Computed values

bare Ge(100), with buckled dimers (p(2×2)), surface Ge atom (bonded to 4 Ge, and to Hf of the adsorbate; 1.7 Å below the adsorbate-free surface's top heavy atom) beside the adsorbed product of the step Hf(NMe2)4 → Hf(NMe2)3* + NMe2*, coverage 0.78 per nm² by PBEsol ΔSCF on r²SCAN+rVV10 geometries (remark: its lab check passed, but had no case like this; a 3p hole stands in for the 3d one; the product may have lower forms) -> EB(Ge 3d5/2) (adsorbate-free surface E_vac = 0, calibrated to one experimental line) 33.74 eV, Ge 3d5/2 relative binding energy (substrate line set to zero) -0.08 eV